Computed values

With PET-OMat-S (machine-learned potential), we obtain for the (100) surface of CaRhBi in Pnma (10.9 Å film) a specific surface energy of 0.61 J/m².
Calculations on orthorhombic KHS in Pmc2_1 with GW (G₀W₀@HSE06) yield a threshold energy for strong absorption (10 per micrometer) of 6.995 eV, a reflectance R at λ = 589 nm of 3.941 %, a 589 nm refractive index of 1.495, an absorption index k at 589 nm of 0.000, a 193 nm refractive index of 1.730 and an absorption index k at 193 nm of 0.107.
With N12, we obtain for rhombohedral BaPdNiZn in R3m an average DOS within approximately ±0.4 eV of the Fermi level of 0.510 states/eV per atom.
With DFT (PBEsol), we obtain for a boron atom occupying a carbon lattice site (BC) (site 6 of 6) in triclinic ordered Ge1.5Si2.5C3 in P1 (substituted fraction x = 1/12) an average DOS within approximately ±0.4 eV of the Fermi level of 0.046 states/eV per atom.
Calculations on Ga substituting for Pt (next to 4 Au and 8 Pt) in CrPt6Au in P4/mmm (1 in 24) with DFT (r2SCAN) yield an average DOS within approximately ±0.4 eV of the Fermi level of 0.963 states/eV per atom, a spin polarization ratio near the Fermi energy of 27.65 % and a highest spin moment of any atom of 2.938 μB.
With PBEsol+U, we obtain for a film, in (11-20) orientation, of La2PdCuO6 (ca. 8 Å thick) a calculated VBM–CBM gap of 0.00 eV.
With GFN1-xTB (tight binding), we obtain for an antimony atom occupying a selenium lattice site (SbSe) (site 1 of 4) in monoclinic TaW3S4Se4 in Cm (12.5% Sb-doped) an average DOS within approximately ±0.4 eV of the Fermi level of 0.262 states/eV per atom.
Calculations on B substituting for C in Ti2C in I41/amd (1 in 8) with DFT (PBEsol) yield an average DOS within approximately ±0.4 eV of the Fermi level of 0.564 states/eV per atom.
Calculations on the (010) surface of Sc6ZnAl5 in Cmmm (7.1 Å film) with DFT-LDA yield an average DOS within approximately ±0.2 eV of the Fermi level of 1.013 states/eV per atom.
Calculations on monoclinic HfNbCoSi2(010) surface in C2/m (7.6 Å thin film) with DFT (r2SCAN) yield an average DOS within approximately ±0.2 eV of the Fermi level of 0.711 states/eV per atom.
Calculations on a freestanding sheet of orthorhombic VSe2 in Cmce (thickness of 4 layers) with PBEsol+DMFT yield a calculated VBM–CBM gap of 0.00 eV.
With rVV10, we obtain for orthorhombic VCl2I in Amm2 an average DOS within approximately ±0.4 eV of the Fermi level of 0.596 states/eV per atom, a spin polarization ratio near the Fermi energy of 90.02 % and a highest spin moment of any atom of 1.825 μB.
Calculations on the (11-20) surface of Ta4AuC2As in P-6m2 (8.1 Å film) with DFT (PBEsol) yield an average DOS within approximately ±0.2 eV of the Fermi level of 0.625 states/eV per atom.
With r2SCAN+D3(BJ)-ATM, we obtain for a neutral strontium vacancy (VSr) in cubic LiSr4B3N6 in Im-3m (28-atom simulation cell) a net magnetic moment of the simulation cell (spin only) of 1.923 μB and a highest spin moment of any atom of 0.110 μB.
Calculations on monoclinic Ga2AlAsTe3 in Cm with hybrid DFT (HSE06) yield a min. internuclear distance of 2.473 Å.
Calculations on cubic ThNiPb in F-43m with DFT (r2SCAN) yield a formation energy from the elements of -0.58 eV per atom.
Calculations on a neutral copper vacancy (VCu) in quadruple perovskite LaFe4Cu3O12 (40-atom simulation cell) with hybrid DFT (HSE06) (remark: doubtful) yield a net magnetic moment of the simulation cell (spin only) of 27 μB and a highest spin moment of any atom of 3.698 μB.
Calculations on a neutral Pd-on-Pt antisite (7-fold site) in SrCa2Pt8Pd in C2/m (36-atom cell) with GAM yield an average DOS within approximately ±0.4 eV of the Fermi level of 0.630 states/eV per atom.
Calculations on monoclinic ZrHfS3Se in Cm with DFT-LDA (remark: doubtful: it includes the strain energy of another functional's geometry) yield a formation energy from the elements of -1.74 eV per atom.
Calculations on orthorhombic AuAl(100) surface in Pnma (9.3 Å thin film) with r2SCAN+SOC yield a specific surface energy of 1.22 J/m².
Calculations on a neutral vanadium vacancy (Vac_V) in cubic V2Pd in Fd-3m (Pd-rich case, periodic cell with 24 atoms) with hybrid DFT (HSE06) (remark: doubtful: it includes the strain energy of another functional's geometry) yield a formation energy of 0.84 eV.
With BEEF-vdW, we obtain for orthorhombic MgCd2S3(001) surface in Immm (11.3 Å thin film) an E_vac − E_VBM of 5.67 eV.
Calculations on a cadmium atom occupying an aluminum lattice site (CdAl) (site 4 of 5) in trigonal Ti4CuAl5 in P3m1 (substituted fraction x = 1/20) with DFT (r2SCAN) yield a lattice parameter along the a axis of 2.884 Å, a c of 22.36 Å, an average distance from the dopant site to its 12 nearest neighbors of 2.850 Å and a volume change per atom of 0.953 %.
Calculations on monoclinic Nb4Au(001) surface in C2/m (21.7 Å thin film) with r2SCAN+rVV10 yield a specific surface energy of 2.52 J/m².